We ran HSE06 ΔSCF on r²SCAN+rVV10 geometries on a Mg atom (in C5H5Mg; bonded to 5 C, and to 3 O of the surface) of the adsorbed product of the step O-H* + MgCp2 → O-Mg(C5H5)* + CpH on hydroxylated w-ZnO(10-10), 3.0 OH_t + 3.0 OH_b + 3.0 H2O per nm² (coverage 0.75 per nm²) (remark: not checked against measurements; the product may have lower forms) and found that its core-level Mg 2p3/2 binding-energy shift (relative to Mg bonded to 10 C in gaseous MgCp2) is -1.72 eV.